Calculated properties

PET-MAD-S 1.6 (machine-learned potential) run on Ti₃TaGe₂ (P3̄m1) finished: G_Hill = 63.09 GPa, E_Hill = 164.5 GPa, elastic tensor component C11 = 232.4 GPa, elastic tensor component C12 = 127.5 GPa, elastic tensor component C13 = 57.74 GPa, elastic tensor component C33 = 308.7 GPa